Formula	Symmetry	System	Theory	Result
IrLaGe	P6_3/mmc	-	HISS	density of states within about 0.2 eV of the Fermi energy 0.599 states/eV per atom
PtCaAs(110) surface	Pmc2_1	3.9 Å film	LDA	electron affinity χ 2.60 eV
Ga4Al3P2As5	R3m	Fe substituting for Ga (site 3 of 4), 1 in 12	r²SCAN	substitutional energy 1.68 eV
PtPd3Ni4	I4/mmm	-	SOGGA	density of states within about 0.4 eV of the Fermi energy 1.542 states/eV per atom; near-EF spin polarization -51.63 %; largest atomic spin magnetic moment 0.778 Bohr magnetons